Computed values

| Formula | System | Method | Average DOS within approximately ±0.2 eV of the Fermi level [states/eV per atom] | E_strain [meV/atom] | Mean biaxial stress (tension positive) [GPa] |
|---|---|---|---|---|---|
| hexagonal Pd₂Ge | under biaxial strain of -1.5% in the (0001) plane | DFT-PBEsol | 0.214 | 1.208 | -1.395 |